Simulation summary

compound	symmetry	system	theory	result
ruthenium silicide (Ru<sub>2</sub>Si)	Pnma	point defect Fe<sub>Si</sub>, 1 in 8	DFT (r2SCAN)	D(E) averaged from about 0.4 eV below to about 0.4 eV above E<sub>F</sub> 0.741 states/eV per atom
NbPt2	Immm	-	MS1	D(E) averaged from about 0.4 eV below to about 0.4 eV above E<sub>F</sub> 0.528 states/eV per atom
Sc<sub>2</sub>FeSiSn	C2/m	point defect Sn<sub>Fe</sub> (q = 0), 30-atom cell	DFT (r2SCAN)	D(E) averaged from about 0.4 eV below to about 0.4 eV above E<sub>F</sub> 0.603 states/eV per atom
Zr-Ag-In compound Zr<sub>2</sub>AgIn	I4/mmm	point defect Zr<sub>In</sub> (q = 0), 32-atom cell	MS0	D(E) averaged from about 0.4 eV below to about 0.4 eV above E<sub>F</sub> 0.983 states/eV per atom
zirconium iridium phosphide (ZrIrP)	Pnma	point defect Te<sub>P</sub>, 1 in 8	r²SCAN+D3(BJ)-ATM+SOC	D(E) averaged from about 0.4 eV below to about 0.4 eV above E<sub>F</sub> 0.313 states/eV per atom
Cd<sub>8</sub>MgSnS<sub>2</sub>Te<sub>4</sub>Se<sub>4</sub>	P2/m	-	MS-B86bl	D(E) averaged from about 0.4 eV below to about 0.4 eV above E<sub>F</sub> 0.116 states/eV per atom
Ti-Mo-Ni compound Ti<sub>3</sub>Mo<sub>2</sub>Ni	P4/mmm	point defect Cr<sub>Mo</sub>, 1 in 8	DFT (r2SCAN)	D(E) averaged from about 0.4 eV below to about 0.4 eV above E<sub>F</sub> 0.984 states/eV per atom; spin polarization around the Fermi energy -2.73 %; total spin magnetic moment of the cell 2.73 Bohr magnetons; largest atomic spin magnetic moment 2.878 Bohr magnetons
NbSn<sub>4</sub>S<sub>8</sub>Se<sub>2</sub>	P-3m1	point defect Pb<sub>Sn</sub> (next to 3 S and 3 Se), 1 in 16	r²SCAN+D3(BJ)	D(E) averaged from about 0.4 eV below to about 0.4 eV above E<sub>F</sub> 0.178 states/eV per atom
platinum thallium arsenide (Pt<sub>5</sub>TlAs)	P4/mmm	point defect V<sub>Tl</sub> (q = 0), 28-atom cell	DFT (r2SCAN)	D(E) averaged from about 0.4 eV below to about 0.4 eV above E<sub>F</sub> 0.469 states/eV per atom
Sc-Pd-Cu-In compound Sc<sub>4</sub>Pd<sub>2</sub>CuIn	R-3m	-	hybrid DFT (HSE06)	D(E) averaged from about 0.4 eV below to about 0.4 eV above E<sub>F</sub> 0.502 states/eV per atom
Zr2AgAl	P4/mmm	-	r²SCAN+SOC	D(E) averaged from about 0.4 eV below to about 0.4 eV above E<sub>F</sub> 0.743 states/eV per atom
CaTi2IrO8	Cmmm	neutral O interstitial, 24-atom cell	DFT (r2SCAN)	D(E) averaged from about 0.4 eV below to about 0.4 eV above E<sub>F</sub> 0.419 states/eV per atom
Y-Sc-Ga compound Y<sub>2</sub>ScGa<sub>6</sub>	P-31m	point defect Ga<sub>Sc</sub> (q = 0), 54-atom cell	DFT (r2SCAN)	D(E) averaged from about 0.4 eV below to about 0.4 eV above E<sub>F</sub> 0.405 states/eV per atom
InAl<sub>5</sub>N<sub>5</sub>As	P3m1	point defect Si<sub>N</sub> (site 1 of 5), 1 in 15	r²SCAN+SOC	D(E) averaged from about 0.4 eV below to about 0.4 eV above E<sub>F</sub> 0.062 states/eV per atom
W-Rh-Pt compound WRhPt<sub>14</sub>	P4/mmm	point defect W<sub>Pt</sub> (q = 0) (site 4 of 5), 32-atom cell	r²SCAN+SOC	D(E) averaged from about 0.4 eV below to about 0.4 eV above E<sub>F</sub> 0.964 states/eV per atom
CrPd14Ag	P4/mmm	In substituting for Pd (site 1 of 5), 1 in 28	DFT (PBEsol)	D(E) averaged from about 0.4 eV below to about 0.4 eV above E<sub>F</sub> 1.231 states/eV per atom; spin polarization around the Fermi energy 18.75 %; largest atomic spin magnetic moment 2.822 Bohr magnetons